{"formula": "MgFeF4", "case": "(100) film, about 10 Å thick ({110} on the underlying tetragonal axes)", "xc": "r²SCAN", "magnetic moment [μ_B/atom]": 0.67}
{"formula": "L12 Fe3Ni", "sg": "Pm-3m", "case": "(111) surface, 4.1 Å film", "xc": "PBEsol", "magnetic moment [μ_B/atom]": 2.22}
{"formula": "VTiO4", "sg": "Cmmm", "case": "(010)-oriented surface, t_film = 13.0 Å", "xc": "RPBE", "magnetic moment [μ_B/atom]": 0.17}
{"formula": "CdMnBr4", "case": "sheet", "xc": "PBE+U", "magnetic moment [μ_B/atom]": 0.83}